Compound  Symmetry  Functional  Calculated SOC-corrected band gap [eV]
tetragonal HfTa4Ru5  #123  r2SCAN  0.00